Computed values

r²SCAN run on cubic boron monoarsenide [F-43m] finished: energy offset between the first and second valence bands = 0.00 eV
r2SCAN+rVV10 run on C16H14INO [P21] finished: energy offset between the first and second valence bands = 0.00 eV
r²SCAN run on Ba2CaO2F2 [I4/mmm] finished: energy offset between the first and second valence bands = 0.00 eV
r²SCAN run on Ba3Ti2O7 [Fmm2] finished: energy offset between the first and second valence bands = 0.01 eV
r²SCAN run on HfTiO4 [I-4m2] finished: energy offset between the first and second valence bands = 0.48 eV
r²SCAN run on Sr2CeZnS5 [Cmc21] finished: energy offset between the first and second valence bands = 0.13 eV
r²SCAN run on La2TiN3H [Immm] finished: energy offset between the first and second valence bands = 0.48 eV
r²SCAN run on spinel magnesium indate finished: energy offset between the first and second valence bands = 0.00 eV
r2SCAN+rVV10 run on Sr4GeAs4 [P-43n] finished: energy offset between the first and second valence bands = 0.00 eV
r²SCAN run on Sr2TaN3 [Cmc21] finished: energy offset between the first and second valence bands = 0.01 eV
r²SCAN run on Fr2Pb3O6 [C2/m] finished: energy offset between the first and second valence bands = 1.07 eV
r²SCAN run on CaYSe2F [P4/nmm] finished: energy offset between the first and second valence bands = 0.00 eV
r2SCAN+rVV10 run on C8H10K4O13 [C2] finished: energy offset between the first and second valence bands = 0.00 eV
r²SCAN run on Rb2NbO2F3 [Pnma] finished: energy offset between the first and second valence bands = 0.00 eV
r2SCAN+rVV10 run on Cu3Ga3Te4Se2 [C2] finished: energy offset between the first and second valence bands = 0.00 eV
r2SCAN+rVV10 run on CsNd2CuSe4 [Cmcm] finished: energy offset between the first and second valence bands = 0.00 eV
r2SCAN+rVV10 run on CsPH [P1] finished: energy offset between the first and second valence bands = 0.21 eV
r2SCAN+rVV10 run on Cs3RbMo2S8 [P-3m1] finished: energy offset between the first and second valence bands = 0.00 eV
r²SCAN run on LiScSe2 [R-3m] finished: energy offset between the first and second valence bands = 0.00 eV
r2SCAN+rVV10 run on RbKSiSe3 [C2/m] finished: energy offset between the first and second valence bands = 0.17 eV
r²SCAN run on LiTaCoGa [F-43m] finished: energy offset between the first and second valence bands = 1.19 eV
r2SCAN+rVV10 run on Pr2GeBrCl [P3m1] finished: energy offset between the first and second valence bands = 0.00 eV
r2SCAN+rVV10 run on calcium hydrogen sulfide [P-3m1] finished: energy offset between the first and second valence bands = 0.00 eV
r²SCAN run on Li3CuH4 [Pmn21] finished: energy offset between the first and second valence bands = 0.32 eV
r2SCAN+rVV10 run on CsGaS2-mC16 [C2/c] finished: energy offset between the first and second valence bands = 0.10 eV
r2SCAN+rVV10 run on C10H8N2O2S [P-1] finished: energy offset between the first and second valence bands = 0.06 eV
r2SCAN+rVV10 run on Na2Li2SrBi2 [R-3m] finished: energy offset between the first and second valence bands = 0.00 eV
r2SCAN+rVV10 run on Pr2H2Br3Cl [P3m1] finished: energy offset between the first and second valence bands = 0.20 eV
r²SCAN run on LuSc2N3 [P-3m1] finished: energy offset between the first and second valence bands = 0.00 eV
r2SCAN+rVV10 run on Rb5LaO4 [Pmmn] finished: energy offset between the first and second valence bands = 0.00 eV
r2SCAN+rVV10 run on SbPF6 [Pm] finished: energy offset between the first and second valence bands = 0.55 eV
r2SCAN+rVV10 run on Ba3GaS4Br [Pnma] finished: energy offset between the first and second valence bands = 0.00 eV